Calculated properties

compound & space group & method & result \\
\hline
NaLi$_2$BiBr$_6$ & R3 & r2SCAN+rVV10 shifted to the HSE06 gap & ordinary index n$_o$ at 589 nm (E ⊥ c) 2.13; refractive index n$_c$ at 589 nm 2.10 \\
Sr2UAmO6 & P21/c & r2SCAN+U shifted to the HSE06 gap & refractive index at 23° from [001] at a wavelength of 589 nm 2.03; real part of the refractive index for E ∥ b at 589 nm 2.05; n(589 nm) at 12° from the a axis 2.05 \\
LiSr$_3$TcO$_6$ & R$\bar{3}$c & r2SCAN shifted to the HSE06 gap & ordinary index n$_o$ at 589 nm (E ⊥ c) 1.73; refractive index n$_c$ at 589 nm 0.18 \\
CoGaO$_3$ & R$\bar{3}$ & r2SCAN+U shifted to the HSE06 gap & ordinary index n$_o$ at 589 nm (E ⊥ c) 2.33; refractive index n$_c$ at 589 nm 2.32 \\
LaAg2F11 & Ibam & r2SCAN shifted to the HSE06 gap & index of refraction along a at a wavelength of 589 nm 1.91; real part of the refractive index for E ∥ b at 589 nm 2.23; refractive index n$_c$ at 589 nm 1.86 \\
2H-AgFeO$_2$ & P6$_3$/mmc & r2SCAN+U shifted to the HSE06 gap & ordinary index n$_o$ at 589 nm (E ⊥ c) 2.71; refractive index n$_c$ at 589 nm 2.57 \\
RbBeSnCl$_5$ & C2/c & r2SCAN+rVV10 shifted to the HSE06 gap & n(589 nm) at 38° from the a axis 1.87; real part of the refractive index for E ∥ b at 589 nm 1.89; refractive index at 12° from [001] at a wavelength of 589 nm 1.91 \\
V$_3$O$_2$F$_5$ & Immm & r2SCAN+U shifted to the HSE06 gap & index of refraction along a at a wavelength of 589 nm 1.64; real part of the refractive index for E ∥ b at 589 nm 1.79; refractive index n$_c$ at 589 nm 1.59 \\
Rb$_3$Tb$_3$ZrS$_8$ & R$\bar{3}$m & r2SCAN+rVV10 shifted to the HSE06 gap & ordinary index n$_o$ at 589 nm (E ⊥ c) 2.41; refractive index n$_c$ at 589 nm 2.21 \\
NaTlMgF$_6$ & P4$_2$nm & r2SCAN shifted to the HSE06 gap & ordinary index n$_o$ at 589 nm (E ⊥ c) 1.49; refractive index n$_c$ at 589 nm 1.52 \\
Ba$_3$YRhO$_6$ & R$\bar{3}$c & r2SCAN shifted to the HSE06 gap & ordinary index n$_o$ at 589 nm (E ⊥ c) 2.12; refractive index n$_c$ at 589 nm 2.23 \\
EuH2P2O7 & C2/c & r2SCAN shifted to the HSE06 gap & n(589 nm) at 34° from the a axis 1.54; refractive index at 23° from [001] at a wavelength of 589 nm 1.55; real part of the refractive index for E ∥ b at 589 nm 1.60 \\